Simulation summary

[r2SCAN ΔSCF] amorphous InGaZnO4 of low density (5.24 g/cm³), metal atom (of those within 4 Å) whose 1s level changes most at interstitial H (charge +1) (remark: not checked against measurements; a learned potential made the glass; without the cell's charged background, about 0.2 eV higher per unit of positive charge; some sites include a lasting rearrangement of the glass): average Zn 2p chemical shift for zinc bonded to 3 O (4 sites, relative to the mean zinc binding energy in the defect-free film) = 0.60 eV, average Zn 2p chemical shift for zinc bonded to 4 O (10 sites, relative to the mean zinc binding energy in the defect-free film) = 0.29 eV